Q: What does r2SCAN+rVV10 give for MgO6Sr2W (I4/m, #87)?
A: The crystal density is 6.50 g/cc, the energy above the convex hull of competing phases is -58 meV atom⁻¹ and the cohesive energy of the solid is 6.20 eV/atom.

Task: estimate the r2SCAN+rVV10 result for Br4Re (Cmmm, #65).
Answer: crystal density 5.98 g/cc, cohesive energy of the solid 3.13 eV/atom and density of states at the Fermi level 0.199 per eV per atom
In experiments on Br4Re (phase not stated), the density is 5.47 g/cm³.

Q: What does r2SCAN give for AlCsO4Ti (Imm2, #44)?
A: The crystal density is 3.50 g/cc, the energy above the convex hull of competing phases is 13 meV atom⁻¹ and the cohesive energy of the solid is 5.96 eV/atom.

Q: What does PBE give for C4F7Gd7Na2 (R-3m, #166)?
A: The crystal density is 6.74 g/cc, the energy above the convex hull of competing phases is 94 meV atom⁻¹, the cohesive energy of the solid is 5.34 eV/atom and the density of states at the Fermi level is 0.02 per eV per atom.

Task: estimate the r2SCAN+rVV10 result for Cl3CsCu2 (Cmcm, #63).
Answer: crystal density 4.14 g/cc, energy above the convex hull of competing phases 23 meV atom⁻¹ and cohesive energy of the solid 3.37 eV/atom

Task: estimate the r2SCAN result for AsF6Li3 (P-1, #2).
Answer: crystal density 3.06 g/cc, energy above the convex hull of competing phases 45 meV atom⁻¹ and cohesive energy of the solid 4.05 eV/atom

Q: What does r2SCAN give for Fe2GeSiY (I4mm, #107)?
A: The crystal density is 6.20 g/cc, the energy above the convex hull of competing phases is 2 meV atom⁻¹, the cohesive energy of the solid is 4.93 eV/atom and the density of states at the Fermi level is 0.27 per eV per atom.

Task: estimate the PBE result for Hf5O13Y2 (C2, #5).
Answer: crystal density 8.65 g/cc and cohesive energy of the solid 7.51 eV/atom

Q: What does r2SCAN give for B2CCeIr2 (I4/mmm, #139)?
A: The crystal density is 12.15 g/cc, the energy above the convex hull of competing phases is 4 meV atom⁻¹, the cohesive energy of the solid is 7.05 eV/atom and the density of states at the Fermi level is 0.31 per eV per atom.

Q: What does r2SCAN+rVV10 give for KBSe3 (Cc) (no spin)?
A: The crystal density is 3.82 g/cc and the cohesive energy of the solid is 3.71 eV/atom.

Q: What does PBEsol give for TlAgF6 (P-1)?
A: The crystal density is 5.54 g/cc.

Task: estimate the PBE result for Ba2NiSi3 (P-62m, #189).
Answer: crystal density 4.29 g/cc, energy above the convex hull of competing phases 127 meV atom⁻¹, cohesive energy of the solid 4.07 eV/atom and density of states at the Fermi level 0.70 per eV per atom